Computed values

N on O's site next to Y on Hf's site in HfZrO4 (Pc) (polar orthorhombic phase, Hf and Zr in alternate (001) planes, charge +3, at a 3-fold site of O, C1 symmetry) was studied in RPBE at r2SCAN's lattice, where its mean N–O distance (defect N to 2 O neighbours) equals 1.361 Å.
The (Vac_{La}–N_{O}) defect complex in rhombohedral AlLaO3 (R-3c, #167) (charge state +1, C1 symmetry) was studied in RPBE at r2SCAN's lattice, where its mean N–O distance (defect N to 2 O neighbours) equals 1.397 Å.
Mg on Al's site next to N on O's site in alpha-Al2O3 (R-3c) (charge +3, C1 symmetry) was studied in RPBE at r2SCAN's lattice, where its mean N–O distance (defect N to 2 O neighbours) equals 1.375 Å.